First-principles data

LiCoBO3 (P-1), kelvin: 600 by PBEsol+DMFT at 600 K, paramagnetic → DMFT long-time local moment along one axis in the paramagnetic state, maximum over sites 2.9 μ_B, largest single-axis instantaneous local moment from dynamical mean-field theory 2.90 μ_B
Li2FeO3 (Cc), u: 5.0, double counting: following, kelvin: 600 by PBEsol+DMFT at 600 K with U = 5 eV, paramagnetic → DMFT long-time local moment along one axis in the paramagnetic state, maximum over sites 3.7 μ_B, largest single-axis instantaneous local moment from dynamical mean-field theory 3.86 μ_B
SrLa2Cu2O6 (I4/mmm), double counting: following, kelvin: 600 by PBEsol+DMFT at 600 K, paramagnetic → DMFT long-time local moment along one axis in the paramagnetic state, maximum over sites 0.8 μ_B, largest single-axis instantaneous local moment from dynamical mean-field theory 0.92 μ_B
Cs2NiFeO4 (I-4), double counting: fixed, kelvin: 600 by PBEsol+DMFT at 600 K with a fixed double counting, paramagnetic → DMFT long-time local moment along one axis in the paramagnetic state, maximum over sites 3.5 μ_B, largest single-axis instantaneous local moment from dynamical mean-field theory 3.66 μ_B